DFT results

1. amorphous Ta2O5, reaction Ta-O + H2 → Ta-H + H-O of one molecule with one Ta-O bond, at one 1.95 Å bond picked as typical, with the attacked Ta bonded to 6 O, and the leaving O to 2 Ta at an angle of 145° to the bond, in the product: r²SCAN+rVV10 (remark: a learned potential made the glass; other bonds change too; reducing the cations instead may be far more favourable; the attacked bond doesn't fully break) Ta(attacked)–O(leaving) distance 2.19 Å, r(Ta_attacked–H_mol) for the molecule's attacking atom 1.90 Å, d(H_attacking–H_transferred) 3.63 Å, distance between the leaving O and the transferred H 1.01 Å
2. formation of the Si(CF₃)F⁺/F⁻ ion pair in electron collisions with free Si(CF₃)F₂ molecules: B2GP-PLYP-D3(BJ)//ωB97X-D3(BJ) (remark: not checked against measurements) minimum energy thermochemically required for the reaction at 0 K 11.37 eV